With r²SCAN+rVV10, we obtain for a surface Ru atom (bonded to H, O and 9 Ru; 1.1 Å below the adsorbate-free surface's top heavy atom; one of 2 alike) beside reacted SiHCl3 (split into Cl2Si (on O and Ru), H (on Ru) and Cl (on Ru)) on Ru(0001) with a quarter monolayer of atomic oxygen adsorbed at hcp hollows in a (2×2) arrangement (surface concentration Γ = 0.99 nm⁻²) (remark: other products may be lower) an interatomic distance between bonded Ru and H atoms of 1.88 Å, an interatomic distance between bonded Ru and O atoms of 2.01 Å, a Ru-Ru bond length (min) of 2.56 Å and a largest bonded Ru–Ru distance of 2.84 Å.